Calculated properties

| Compound | Symmetry | Theory | Calculated minimum direct energy gap [eV] | Bandgap calculated with spin–orbit coupling (SOC) [eV] |
|---|---|---|---|---|
| AlHg$_2$Br$_2$Cl$_3$ | P2$_1$ | HSE06 | 3.44 | 3.42 |